{"compound": "amorphous phase of TiSi2O6", "system": "reaction Si-O + NH3 → Si-NH2 + H-O of one molecule with one Si-O bond, at one 1.63 Å bond picked as typical, with the attacked Si bonded to 4 O, and the leaving O to 2 Si at an angle of 126° to the bond, with the molecule beside it, before it reacts", "method": "r2SCAN+rVV10", "remark": "a learned potential made the glass; other bonds change too", "interatomic distance from the attacked Si center to the leaving-group O [Å]": 1.63, "distance between the attacked Si and the N of the molecule [Å]": 5.31, "distance d(N–H) between the molecule's N and the H being transferred [Å]": 1.02, "leaving O–transferred H separation [Å]": 3.89}
{"compound": "carbon-doped oxide (SiCOH) with one CH3 per Si (amorphous Si22C22O33H66 model)", "system": "reaction Si-O + CH3OH → Si-OCH3 + H-O of one molecule with one Si-O bond, at one 1.63 Å bond picked for a low transition state, with the attacked Si bonded to 3 O and 1 C, and the leaving O to 2 Si at an angle of 132° to the bond, in the product", "method": "r2SCAN+rVV10", "remark": "the glass is a bond-switching model", "interatomic distance from the attacked Si center to the leaving-group O [Å]": 3.60, "distance between the attacked Si and the O of the molecule [Å]": 1.65, "distance d(O–H) between the molecule's O and the H being transferred [Å]": 1.83, "leaving O–transferred H separation [Å]": 0.97}